Calculated properties

| crystal | space group | theory | remark | formation enthalpy [eV per atom] |
|---|---|---|---|---|
| Ag3Zn4 | I4/mmm | PET-OMat-S (machine-learned potential) | - | 0.0 |
| LuCuOTe | P4/nmm | DFT (PBEsol) | - | -1.8 |
| Bi2F8Mg | C2/m | r2SCAN meta-GGA | - | -2.9 |
| Mo2Ti | Fd-3m | HSE06 hybrid DFT | - | 0.0 |
| C2HfMo3N2 | P3m1 | SCAN | doubtful: it includes the strain energy of another functional's geometry | -0.4 |
| Ga4P3Sb | I-42m | SCAN | doubtful: it includes the strain energy of another functional's geometry | -0.3 |
| AuSn2In | P4/mmm | DFT (PBEsol) | - | 0.0 |
| Co3Fe2Pt | P4mm | SevenNet-0 (machine-learned potential) | doubtful: it relaxed to a cell whose proportions differ from the given one's by over 8% | 0.0 |
| Al5P4As | I-4 | r2SCAN meta-GGA | - | -0.7 |
| AgTaF6 | P42/mcm | mBEEF | - | -2.9 |
| CoAg5 | Cmmm | r2SCAN meta-GGA | not the ground state | 0.2 |
| Pt3Li2 | P-3m1 | MS0 | - | -0.5 |